DFT results

According to PBEsol, V$_5$MoNi$_2$ (P-4m2, tetragonal) has a D$_{calc}$ of 7.722 g/cm3, a mean nearest-neighbour distance of 2.375 Å, an a-axis lattice constant of 4.639 Å, a unit-cell parameter c of 4.676 Å, a mean separation ⟨d⟩ between vanadium and its 14 closest neighbors of 2.702 Å and a mean separation ⟨d⟩ between molybdenum and its 14 closest neighbors of 2.710 Å.
According to r2SCAN, CGeSi$_4$ (P3m1, trigonal) has a D$_{calc}$ of 3.184 g/cm3, a mean nearest-neighbour distance of 2.137 Å, an a-axis lattice constant of 3.629 Å, a unit-cell parameter c of 9.007 Å and a ⟨d$_{NN}$⟩ (C site, 4-fold coordination) of 2.102 Å.
At the PBEsol level, AlIn$_3$N$_4$ (Pm-3m, cubic) shows a D$_{calc}$ of 7.596 g/cm3, a mean nearest-neighbour distance of 2.269 Å, an a-axis lattice constant of 4.538 Å and a ⟨d$_{NN}$⟩ (N site, 6-fold coordination) of 2.269 Å.
At the r2SCAN level, ZnGa2STeSe2 (P1) shows a D$_{calc}$ of 4.949 g/cm3, a mean nearest-neighbour distance of 2.392 Å, an a-axis lattice constant of 5.612 Å, a unit cell dimension b of 5.638 Å, a unit-cell parameter c of 6.709 Å and a mean separation ⟨d⟩ between selenium and its 3 closest neighbors of 2.445 Å.
According to HSE06+D3, LuSbCl6 (C2) has a D$_{calc}$ of 3.455 g/cm3, a mean nearest-neighbour distance of 2.608 Å, an a-axis lattice constant of 6.796 Å, a unit cell dimension b of 11.76 Å, a unit-cell parameter c of 6.522 Å and a conventional unit-cell parameter β of 110.0 °.
At the r2SCAN level, CrCo2Zn (Fm-3m) shows a D$_{calc}$ of 8.676 g/cm3, a mean nearest-neighbour distance of 2.445 Å, an a-axis lattice constant of 5.647 Å and a ⟨d$_{NN}$⟩ (Cr site, 8-fold coordination) of 2.445 Å.
According to r2SCAN, In$_6$GaP$_7$ (R3m, rhombohedral) has a D$_{calc}$ of 4.632 g/cm3, a mean nearest-neighbour distance of 2.512 Å, an a-axis lattice constant of 4.132 Å, a unit-cell parameter c of 70.96 Å and a ⟨d$_{NN}$⟩ (P site, 4-fold coordination) of 2.532 Å.
According to r2SCAN, SbB$_3$O$_6$ (C2, monoclinic) has a D$_{calc}$ of 3.778 g/cm3, a mean nearest-neighbour distance of 1.432 Å, a unit-cell parameter c of 6.405 Å, a conventional unit-cell parameter β of 105.5 ° and a ⟨d$_{NN}$⟩ (Sb site, 6-fold coordination) of 2.326 Å.
At the r2SCAN level, CsLaSe2O8 (P-3m1) shows a D$_{calc}$ of 3.561 g/cm3, a mean nearest-neighbour distance of 1.846 Å, an a-axis lattice constant of 5.869 Å, a unit-cell parameter c of 8.718 Å and a ⟨d$_{NN}$⟩ (Se site, 4-fold coordination) of 1.642 Å.
According to r2SCAN+D3(BJ), La$_4$Se$_3$SAt$_4$ (Cm, monoclinic) has a D$_{calc}$ of 6.011 g/cm3, a mean nearest-neighbour distance of 3.089 Å, an a-axis lattice constant of 22.74 Å, a unit cell dimension b of 4.847 Å, a unit-cell parameter c of 8.408 Å and a conventional unit-cell parameter β of 97.06 °.
According to r2SCAN+rVV10, SnWSSe$_3$ (P3m1, trigonal) has a D$_{calc}$ of 7.088 g/cm3, a mean nearest-neighbour distance of 2.589 Å, an a-axis lattice constant of 3.486 Å, a unit-cell parameter c of 12.72 Å and a ⟨d$_{NN}$⟩ (Sn site, 6-fold coordination) of 2.621 Å.
At the r2SCAN level, LaNiAl$_3$ (I4mm, tetragonal) shows a D$_{calc}$ of 4.806 g/cm3, a mean nearest-neighbour distance of 2.555 Å, an a-axis lattice constant of 4.284 Å, a unit-cell parameter c of 10.49 Å and a ⟨d$_{NN}$⟩ (Ni site, 5-fold coordination) of 2.413 Å.